* baddeleyite-type TaNO, (100) slab, 14.7 Å film: HSEsol calculated E_g 2.66 eV; vs experimental value: bulk TaNO (P21/c): band gap = 2.4 eV
* Sr5CaO6 (space group C2/m), (010) slab, 10.8 Å film: LDA electron affinity (EA) 1.52 eV
* Ti2SiMoC4 (space group P3m1), neutral vacant Ti site (site 2 of 4), 48-atom cell, from the pure elements: HSE06 (remark: doubtful: it includes the strain energy of another functional's geometry) formation energy 6.82 eV
* HfRh6Ge3P (space group P-6m2), neutral H interstitial, 33-atom cell: r2SCAN-L electronic density of states near the Fermi level (within about 0.4 eV) 0.457 states/eV per atom
* Ti2Si3 (space group Fmmm), Sc substituting for Ti (11-fold site), 1 in 12: PBEsol electronic density of states near the Fermi level (within about 0.4 eV) 0.367 states/eV per atom
* ordered Sn0.5Ge0.5Se2 (space group P-42c), (101) slab, 15.1 Å film: PET-OMAD-S (machine-learned potential) surface energy γ 0.24 J m⁻²
* In3Te2 (space group R-3m): HISS calculated E_g 0.00 eV
* Sc5Rh6Ga (space group Immm), neutral Sc vacancy (site 2 of 3), 24-atom cell, from the pure elements: r2SCAN formation energy 3.55 eV
* UIrSn (space group P-62m), (10-10) slab, 18.9 Å film: LDA magnetic moment 0.69 Bohr magnetons per atom
* double perovskite Ca3TeO6, H at the O position (site 2 of 3), 1 in 24: HSE06 (remark: doubtful: a label or description may not fit the structure that was computed) mean shortest interatomic distance from the doping site 2.254 angstrom
* RhCoZnSn (space group F-43m): PBEsol unit-cell parameter a 6.065 angstrom
* Y2TeSe (space group R3m): MS-B86bl (remark: doubtful) electronic density of states near the Fermi level (within about 0.4 eV) 0.354 states/eV per atom
* Hf2Ni (space group I4/mcm): r2SCAN unit-cell parameter a 6.362 angstrom, cell parameter along the c axis 5.228 angstrom, ρ 13.05 g/cm³, ⟨d_NN⟩ 2.679 angstrom, Ni–neighbour distance averaged over the 10 closest atoms 2.692 angstrom; vs experimental value: a = 6.405, c = 5.252 Å
* CuAl3 (space group I4/mmm): r2SCAN electronic density of states near the Fermi level (within about 0.4 eV) 0.354 states/eV per atom
* Ge2As2Te5 (space group P-3m1), Ir substituting for Ge, 1 in 8: LAK (remark: doubtful: it includes the strain energy of another functional's geometry) energy of substitution -0.18 eV
* Mg4MnPd5 (space group P4/mmm), (110) slab, 4.3 Å film: PBEsol (remark: not the ground state) workfunction 4.04 eV